## AsCuMg (P4/nmm)
r2SCAN meta-GGA results
E<sub>f</sub>: -0.4 eV per atom

## GaTe (P-3m1)
r2SCAN+rVV10 results
E<sub>f</sub>: -0.4 eV per atom
experiment: GaTe (C2/m): formation enthalpy -78.8 kJ/mol (298 K, calorimetry)

## CrAlB (Cmcm)
r2SCAN meta-GGA results
E<sub>f</sub>: -0.3 eV per atom

## In<sub>5</sub>P<sub>6</sub>Tl (P31m)
r2SCAN+rVV10 results
E<sub>f</sub>: -0.3 eV per atom